| crystal | space group | system | method | result |
|---|---|---|---|---|
| In4BNP4 | R3m, no. 160 | uniaxial strain ε = -1.2% along [0001] | N12 | strain energy 1.560 meV atom⁻¹; σ (uniaxial, tension positive) -2.003 GPa |
| ordered GaTe0.5Se0.5 | P6_3mc, no. 186 | under biaxial strain of +1.6% in the (0001) plane, other dimensions fixed | PET-OMat-S+D3(BJ) (machine-learned potential) | strain energy 4.171 meV atom⁻¹; avg. in-plane stress (+ = tension) 1.482 GPa |